{"formula": "TiNbMn₂", "sg": "P4/mmm", "xc": "DFT (PBEsol)", "DOS within ~0.2 eV of EF [states/eV per atom]": 0.764, "Fermi-surface average of vF [10⁵ m/s]": 3.733, "DOS spin polarization near EF [%]": -8.04, "Hill-averaged shear modulus GH [GPa]": 85.67, "isotropic Young's modulus in the Voigt–Reuss–Hill (VRH) scheme [GPa]": 226.8, "elastic stiffness c11 [GPa]": 402.9}
{"formula": "Ca₃GaO", "sg": "Pm3̄m", "xc": "WC", "DOS within ~0.2 eV of EF [states/eV per atom]": 0.733}
{"formula": "SrAlSi", "sg": "P4/nmm", "case": "on the lattice of CaAlSi", "xc": "N12", "DOS within ~0.2 eV of EF [states/eV per atom]": 0.647}
{"formula": "TaV2C", "sg": "Cmcm", "xc": "AM05", "DOS within ~0.2 eV of EF [states/eV per atom]": 0.444}
{"formula": "InGa3PBi3", "sg": "Pmm2", "case": "on the lattice of InGa3PSb3", "xc": "vdW-DF3-opt1", "DOS within ~0.2 eV of EF [states/eV per atom]": 0.155}
{"formula": "NbTa₂C₂", "sg": "R3̄m", "xc": "r2SCAN+SOC", "DOS within ~0.2 eV of EF [states/eV per atom]": 0.297}
{"formula": "FeNi₃Al₄", "sg": "P4/mmm", "case": "-2.4% biaxial strain in the (100) plane", "xc": "rev-vdW-DF2", "DOS within ~0.2 eV of EF [states/eV per atom]": 0.638, "energy difference ΔE with respect to the unstrained lattice [meV atom⁻¹]": 9.397, "average in-plane stress (tensile positive) [GPa]": -4.963}
{"formula": "LaRh₂Si₂N", "sg": "I4/mmm", "case": "+3% biaxial strain in the (100) plane", "xc": "rev-vdW-DF2", "DOS within ~0.2 eV of EF [states/eV per atom]": 0.416}